Calculated properties

With RPBE//rev-vdW-DF2, we obtain for the loss of one H atom from adsorbed CHCHC(O)CHCCHC to the Ru(0001) surface, leaving CCHC(O)CHCCHC* and H* an activation energy (E$_{a}$) relative to the adsorbed reactant state of 0.27 eV.
With GGA-PBEsol, we obtain for w-GaN:La with La at 41.7% of cation sites (stress-free, one quasi-random Ga28La20N48 cell, single domain) (remark: the same calculation in r2SCAN+rVV10 missed its lab check; uncertain, as one strain is very soft) a piezoelectric coefficient d$_{33}$ of 23.0 pm/V, a piezoelectric coefficient d$_{31}$ of -14.0 pm/V and a piezoelectric coefficient d$_{15}$ of -20.4 pm/V.
Calculations on HCHO* dissociation to CH$_{2}$* and O* on Mo/Si-terminated t-MoSi$_{2}$(110) with harmonic transition-state theory on r2SCAN+rVV10//rev-vdW-DF2 (remark: the same calculation in rev-vdW-DF2 missed its lab check on barriers) yield a base-10 logarithm of the forward reaction rate constant in s⁻¹ at 200 °C of 3.5, a base-10 logarithm of the forward reaction rate constant in s⁻¹ at 300 °C of 5.3, a base-10 logarithm of the forward reaction rate constant in s⁻¹ at 400 °C of 6.5, a log10 of the reverse reaction rate per site in s⁻¹ at unit coverages and 300 °C of -3.3 and a base-10 logarithm of the reactive sticking coefficient at 300 °C of 0.0.
Calculations on H at an interstitial site in amorphous In-Ga oxide (In:Ga = 2:1 at. ratio) (mean over 12 sites with 2 In around the site) with HSE (remark: a learned potential made the glass; not checked against measurements; in r2SCAN it would probably ionise first at some sites) yield a minimum single-hop migration barrier of H among metal sites, q = -1 of 0.85 eV.